Calculated properties

Within r2SCAN meta-GGA, neutral molybdenum on the yttrium site (Mo_Y) (site 1 of 2) in Y3MoC3 (Cmcm, no. 63) (28 atoms/cell) is found to have a mean outward relaxation of the nearest neighbours around the defect of -0.139 Å and a maximum displacement of a host atom from its unrelaxed position of 0.333 Å. Within r2SCAN meta-GGA, a neutral vacant arsenic site (Vac_As) (site 4 of 4) in In5Ga3P3As5 (Pmm2, no. 25) (32 atoms/cell) is found to have a mean outward relaxation of the nearest neighbours around the defect of -0.232 Å and a maximum displacement of a host atom from its unrelaxed position of 0.560 Å. Within r2SCAN meta-GGA, a neutral vacant iridium site (Vac_Ir) (5-fold site) in La2Ir3PtSn4 (P-4m2, no. 115) (30 atoms/cell) is found to have a mean outward relaxation of the nearest neighbours around the defect of -0.113 Å and a maximum displacement of a host atom from its unrelaxed position of 0.346 Å. Within DFT (PBEsol), a neutral vacant oxygen site (Vac_O) (site 2 of 2) in barium tin oxide (P4/mmm, no. 123) ((001)-oriented, in-plane biaxial strain of -3%, supercell size 30 atoms) is found to have a mean outward relaxation of the nearest neighbours around the defect of -0.303 Å and a maximum displacement of a host atom from its unrelaxed position of 0.632 Å.